Formula	Symmetry	Functional	Result
RhCo2Ir9	P4/mmm	MACE-MPA-0 (machine-learned potential)	formation energy from the elements 0.02 eV atom⁻¹
ordered Cd0.6Zn0.4S0.2Te0.8	Cm	DFT (PBEsol)	electron band mass 0.07 m_e